DFT results

compound  symmetry  case  theory  result
HfZr3O8  P-4m2  +3% biaxial strain in the (001) plane  PET-OMat-S (machine-learned potential)  mean atomic volume 12.0 Å3/atom
La₃GdPt₄Bi₄  #215  uniaxially strained by +1.5% along [001]  GGA-PBE  ρ 10.86 g/cm^3; ⟨d_NN⟩ 2.986 angstrom; d_min(Gd–first shell) 2.941 angstrom; longest Gd–neighbour distance in the first coordination sphere 2.941 angstrom; average transverse strain -0.408 %